H_i near the SiO$_2$/GaN(1$\bar{1}$00) interface, d = 4.6 Å from interface 1 into a-SiO$_2$, bonding: 1 O (q = +1), 1 Si (q = -1)
functional: r2SCAN
remark: one site in one model; its depth differs with its charge; the same calculation in HSE06 missed its lab check
effective correlation energy U (charge 0): -1.78 eV

H interstitial near the 4H-SiC(11$\bar{2}$0)/nitrided SiO$_2$ interface, d = 2.1 Å from interface 1 into a-SiO$_2$, bonding: 1 N (q = +1), 1 Si (q = -1)
functional: TASK
remark: one site in one model; its rebonding leaves an atom further out short of a bond; its depth differs with its charge; the same calculation in HSE06 missed its lab check
effective correlation energy U (charge 0): -1.50 eV

oxygen vacancy near the interface between amorphous Al$_2$O$_3$ and ZnO(11$\bar{2}$0), site with 2 Al and 1 Zn neighbors in amorphous Al$_2$O$_3$, 0.8 Å away from interface 2
functional: TASK
remark: one site in one model; includes a wider rearrangement of the stack; not converged with the cell's size; a lower structure may be missing; the same calculation in HSE06 missed its lab check
effective correlation energy U (charge +1): -1.12 eV

an O vacancy near the interface of HfO2 on In-terminated InP(001), 1.2 Å into the amorphous HfO2 from interface 1, the upper cation-terminated (001) face of InP against HfO2, at a site bonded to 2 Hf + 1 In
functional: TASK
remark: one site in one model; a nearby site is lower; a lower state of another sort isn't counted; a lower structure may be missing; the same calculation in HSE06 missed its lab check
effective correlation energy U (charge +1): -0.09 eV

N-for-O substitution in amorphous Ga-Zn oxide with 2 Ga to every 1 Zn, O site, d(Ga–O) = 1.80, 1.84 Å and d(Zn–O) = 2.13 Å in the defect-free cell
functional: r2SCAN
remark: a learned potential made the glass; not checked against measurements, and a related check on crystals missed; a single hole may be bound too weakly; one site in one model; includes a lasting rearrangement of the glass
effective correlation energy U: 0.29 eV

vacant Ga site near the interface of pseudomorphic Al$_{0.5}$Ga$_{0.5}$N on GaN(0001), 6.2 Å deep in GaN from interface 1, the Ga-polar (0001) face of GaN in contact with Al$_{0.5}$Ga$_{0.5}$N, 4-fold N coordinated
functional: HISS
remark: one site in one model; the defect moves or rebonds away from this site; the same calculation in HSE06 missed its lab check
effective correlation energy U (charge +3): 0.85 eV

silicon vacancy near the interface of HfO$_2$/SiO$_2$ on the (110) surface of Si, 2.7 Å into the Si from interface 4, the lower (110) face of Si against SiO2, at a site bonded to 4 Si
functional: HISS
remark: one site in one model; a nearby site is lower; a lower state of another sort isn't counted; the same calculation in HSE06 missed its lab check
effective correlation energy U (charge -1): 0.57 eV

interstitial oxygen in amorphous Ga$_2$O$_3$, site hosting a peroxide (O–O) dimer at q = 0, O neighbours Ga at 1.93 and 1.95 Å, partner O neighbours Ga at 1.93 Å
functional: HSE06
remark: a learned potential made the glass; not checked against measurements, and a related check on crystals missed; a single hole may be bound too weakly; one site in one model; includes a lasting rearrangement of the glass
effective correlation energy U: -0.67 eV

interstitial O near the interface of amorphous HfO2 on amorphous InGa3Zn2O8, 2.5 Å into the amorphous HfO2 from interface 1, bonded to 2 Hf + 1 O at charge +2, bonded to 3 Hf + 1 Zn at charge -2
functional: r2SCAN
remark: one site in one model; includes a wider rearrangement of the stack; the defect moves or rebonds away from this site; the same calculation in HSE06 missed its lab check
effective correlation energy U (charge -1): -0.41 eV

O vacancy defect near the interface of an amorphous SiO$_2$ film with a β-Ga$_2$O$_3$(010) substrate, 2.4 Å into β-Ga$_2$O$_3$ from interface 1, site bonded to 4 Ga
functional: HSE06
remark: one site in one model; this method missed its lab check
effective correlation energy U (charge +1): -0.77 eV

interstitial H near the interface of amorphous Al2O3 on bixbyite In2O3(001), 2.6 Å into the bixbyite In2O3 from interface 2, bonded to 1 O at charge +1, bonded to 1 Al + 1 In at charge -1
functional: r2SCAN
remark: one site in one model; not converged with the cell's size; its depth differs with its charge; the same calculation in HSE06 missed its lab check
effective correlation energy U (charge 0): -3.72 eV

oxygen vacancy (V_O) close to the interface between amorphous La$_2$O$_3$ and amorphous HfO$_2$, a-HfO$_2$ side, 2.3 Å from interface 1, site with 3 Hf nearest neighbors
functional: HSE06
remark: one site in one model; not converged with the cell's size; a lower structure may be missing; this method missed its lab check
effective correlation energy U (charge +1): 0.32 eV

interstitial-type O defect near the boundary of non-crystalline HfO$_2$ on non-crystalline SiO$_2$, 1.0 Å into amorphous HfO$_2$ from interface 2, bonded to 2 Hf + 1 O at charge +2 and to 2 Hf + 1 Si at charge -2
functional: TASK
remark: one site in one model; the defect moves or rebonds away from this site; not converged with the cell's size; the same calculation in HSE06 missed its lab check
effective correlation energy U (charge -1): -0.53 eV

interstitial H near the interface of SiO2 on relaxed Si0.25Ge0.75(001), z = 1.8 Å into Si$_{0.25}$Ge$_{0.75}$ from interface 2, at charge +1 1 Ge and 1 Si neighbours, at charge -1 1 Si neighbours
functional: r2SCAN
remark: one site in one model; the same calculation in HSE06 missed its lab check
effective correlation energy U (charge 0): -0.12 eV

interstitial H in the GeO$_2$/Ge(111) interface region, 2.9 Å into Ge from interface 1, 1 Ge bonds at q = +1, 1 Ge bonds at q = -1
functional: r2SCAN
remark: one site in one model; its depth differs with its charge; the same calculation in HSE06 missed its lab check
effective correlation energy U (charge 0): -0.05 eV

missing N atom near the interface of a HfO$_2$ film on GaN(0001), 6.2 Å deep in GaN from interface 2, the N-polar (000$\bar{1}$) face of GaN in contact with HfO$_2$, 4-fold Ga coordinated
functional: r2SCAN
remark: one site in one model; the same calculation in HSE06 missed its lab check
effective correlation energy U (charge +2): -0.07 eV
effective correlation energy U (charge +1): 2.43 eV
effective correlation energy U (charge 0): 0.09 eV